A chromium-on-zinc substitution (CrZn) in wurtzite zinc oxide in P63mc (net charge +1, electron spin 3/2, roughly Cs local symmetry) was studied in PBEsol on HSE06 geometries, where its net spin magnetization summed over all Cr sites equals 2.58 electrons, its net spin magnetization summed over all O sites equals 0.27 electrons and its net spin magnetization summed over all Zn sites equals 0.16 electrons. A chromium-on-titanium substitution (CrTi) in antiferrodistortive STO (q = +1, S = 1/2, approximately C1 symmetry) was studied in PBEsol on HSE06 geometries (remark: some of the distortion may be the host's own), where its net spin magnetization summed over all Cr sites equals 0.90 electrons, its net spin magnetization summed over all O sites equals 0.07 electrons, its net spin magnetization summed over all Sr sites equals 0.01 electrons and its net spin magnetization summed over all Ti sites equals 0.03 electrons. Within r²SCAN on HSE06 geometries, a complex of chromium in an interstitial position and substitutional zinc (Cr_{i}–Zn_{Si}) in diamond cubic silicon in Fd-3m (charge state +1, total spin 3/2, approximate point group C3v) (remark: may be spin-contaminated) is found to have a net spin magnetization summed over all Cr sites of 3.31 electrons, a net spin magnetization summed over all Si sites of -0.20 electrons and a net spin magnetization summed over all Zn sites of -0.11 electrons.